crystal, space group, system, theory, density of states within about 0.4 eV of the Fermi level [states/eV per atom], spin polarisation near the Fermi level [%], largest spin moment on one atom [μB]
Fe2Cu2Sr3O5S2, #139, +2% (001) biaxial strain, OFR2, 0.344, -16.89, 3.528